Task: estimate the HSE06 result for the N<sub>O</sub>–V<sub>Zn</sub> pair in IGZO (InGaZnO<sub>4</sub>) in P2/m, No. 10 (cation-ordered structure, O site coordinated by 2 Ga + 2 Zn, average distance 1.99 Å, total magnetic moment 1 μB for q = +2 and 2 μB for q = +1, metastable configuration for q = +2) (remark: the same atoms are lower as another defect).
Answer: (+2/+1) thermodynamic transition level above the valence band edge 1.27 eV and (+2/+1) thermodynamic transition level below the conduction band edge 1.75 eV

Q: What does optB86b-vdW give for a bilayer of H-WSTe (S-W-Te from the bottom) on H-WSTe (Te-W-S from the bottom) in AbA CbC stacking (site order: bottom to top, uppercase = anion) (remark: not checked against measurements)?
A: The interlayer shear mode frequency in the rigid-layer approximation is 15.1 cm^-1 and the rigid-layer breathing mode frequency is 24.4 cm^-1.

Task: estimate the HSE06 result for the F<sub>O</sub>–Mg<sub>Si</sub> pair in alpha-quartz silica (spin magnetic moments of 1 and 0 μB in charge states 0 and -1, respectively) (remark: such energies were too low in their lab check).
Answer: vertical luminescence energy for conduction-band electron capture, initial defect charge 0 4.33 eV, vertical optical ionization energy, electron to the conduction band, initial charge state -1 6.86 eV, E<sub>em</sub>^vert (h⁺ capture, initial q = -1) 0.97 eV and E<sub>abs</sub> for hole photoemission to the valence band from q = 0 (vertical) 3.50 eV

Q: What does PBEsol ΔSCF on r2SCAN+rVV10 geometries give for a C atom (in C2H5; bonded to 2 H and C, and to Hf of the surface) of reacted AlEt3 (split into C4H10Al (on Hf and O) and C2H5 (on Hf)) on HfO<sub>2</sub>(001) (monoclinic, clean surface) (θ = 0.95 nm⁻²) (remark: its lab check passed, but had no case like this; the surface is metastable, as it has a lower form; other products may be lower)?
A: The binding energy E<sub>b</sub> of the carbon 1s level with respect to the vacuum level of the surface without adsorbates (calibrated to one measured line) is 288.59 eV.

Task: estimate the ωB97X-D3(BJ) result for gaseous TeMe(NiPr2) (name: (diisopropylamido)(methyl)tellurium).
Answer: q<sub>Hirshfeld</sub>(Te) 0.15 e, total Hirshfeld charge of the methyl group -0.03 e and Hirshfeld charge of the NiPr₂ ligand -0.11 e

Q: What does LC-ωPBE-D3(BJ)/SMD//B3LYP-D4 with no outer waters give for the aqueous conversion of [Pt(CH3N5)(OH)4(H2O)] (octahedral, singlet, ligand bound by 1 ring N, protonated at ring N) to [Pt(CH2N5)(OH)3(H2O)2] (octahedral, singlet, ligand bound by 1 ring N) (balanced by liquid water; ligand, in any protonation state: 5-aminotetrazolate) (remark: not checked against measurements)?
A: The ΔG°(25 °C) is 10.9 kJ mol⁻¹.

Task: estimate the LAK with a full core hole on r2SCAN geometries result for the mean spectrum of 8 random O atoms in indium zinc oxide (amorphous, 5 In per 1 Zn) (defect-free quenched configuration #4, spectral broadening 1 eV, measured ZnO peak used as the energy calibration standard) (remark: such values missed their lab check; a learned potential made the glass).
Answer: leading-edge position of the O K-edge XAS at σ<sub>abs</sub> = 0.25 Mb 531.35 eV, normalized first moment of the O K-edge XAS spectrum over 528–548 eV 538.14 eV, 1st peak energy in O K-XANES (of 2 peaks) 533.3 eV and O K-edge photoabsorption peak location (no. 2 of 2) 537.4 eV

Q: What does optB88-vdW//rev-vdW-DF2 give for NiCl_ads + H_ads -> Ni_ads + HCl_ads on Ni<sub>2</sub>Al<sub>3</sub>(10-11) (Al-terminated) (remark: the same calculation in rev-vdW-DF2 missed its lab check; the path's real top is probably higher; only an estimate, as no saddle converged)?
A: The transition-state energy relative to the separately adsorbed reactants is 2.45 eV.